First-principles data

tin niobium sulfide (SnNbS2) (space group #14), element: Sn | r2SCAN+rVV10, calibrated | isomer shift of ¹¹⁹Sn 2.68 mm/s